At the r²SCAN level, AuRhCa2 in P4/mmm shows a Ca 3d partial density of states at the Fermi level per eV per Ca atom of 0.13, a Rh 4d partial density of states at the Fermi level per eV per Rh atom of 0.32 and an Au 5d partial density of states at the Fermi level per eV per Au atom of 0.027.